Computed values

r²SCAN predicts that neodymium scandate (Pnma) has a compression modulus of 174 GPa.